Simulation summary

SrPd6Ag6 in Immm by r²SCAN -> shortest Pd–Pd distance 2.67 Å, dNN(Pd–Ag) 2.71 Å, shortest Ag–Ag distance 2.73 Å, dNN(Sr–Ag) 3.26 Å
Cr19S30 in P-1 by r²SCAN -> Fermi-level density of states 0.28 per eV per atom